First-principles data

- BaLaGa (space group P4/nmm): r2SCAN+rVV10 out-of-plane distance between a layer's outermost nuclei 9.24 Å, layer-to-layer distance in the crystal 13.24 Å, shortest distance between atoms in adjacent layers 4.86 Å
- monoclinic AlO3H3 (space group P21/c, No. 14): r2SCAN+rVV10 out-of-plane distance between a layer's outermost nuclei 3.95 Å, layer-to-layer distance in the crystal 4.62 Å, shortest distance between atoms in adjacent layers 1.88 Å
- trigonal HfTeSe (space group P3m1, No. 156): r2SCAN+rVV10 out-of-plane distance between a layer's outermost nuclei 3.29 Å, lattice strain on going from bulk to free-standing monolayer 0.0 %, layer-to-layer distance in the crystal 6.51 Å, shortest distance between atoms in adjacent layers 3.92 Å
- tetragonal HfIn2Br5Cl (space group I4mm, No. 107): r2SCAN+rVV10 out-of-plane distance between a layer's outermost nuclei 5.01 Å, lattice strain on going from bulk to free-standing monolayer 0.6 %, layer-to-layer distance in the crystal 5.12 Å, shortest distance between atoms in adjacent layers 3.68 Å